Simulation summary

Y3ScIn4 (P4/mmm), (110) surface, 10.3 Å film; HSE12s; calculated band gap: 0.00 eV
hexagonal CsRbY2Se4 (P-6m2, hexagonal), (11-20) surface plane, thickness t = 6.3 Å; HSE; calculated band gap: 2.48 eV
orthorhombic Ti2NbSn (Cmcm, orthorhombic), (010) surface plane, thickness t = 9.6 Å; vdW-DF3-opt2; calculated band gap: 0.00 eV
chalcopyrite cadmium silicon arsenide (I-42d, tetragonal); PBE0; calculated band gap: 2.05 eV; vs measured: band gap 1.6 eV (chalcopyrite, 298 K)
hexagonal YH3O3, (0001) surface plane, thickness t = 7.0 Å; HSE; calculated band gap: 5.54 eV
monoclinic Hf2Ti3Ge4 (P21/c, monoclinic), (100) surface plane, thickness t = 12.9 Å; r2SCAN+SOC; calculated band gap: 0.00 eV
monoclinic Au6Ag2Zn3 (C2/m, monoclinic), (100) surface plane, thickness t = 13.9 Å; HISS; calculated band gap: 0.00 eV
CaAu3Zn3 (P63/m), (0001) surface, 10.5 Å film; HSE; calculated band gap: 0.00 eV